Computed values

crystal, case, functional, remark, "ΔE_seg (bulk Cu substitutional reference, negative = exothermic segregation) [eV]"
P solute atom at the [1-10]-axis Σ11 symmetric tilt CSL boundary on the (332) plane of fcc Cu, "Cu substitutional site, 2.4 Å off the boundary plane, 1 solute/1.20 nm²", DFT-r2SCAN, this method missed its lab check, -0.36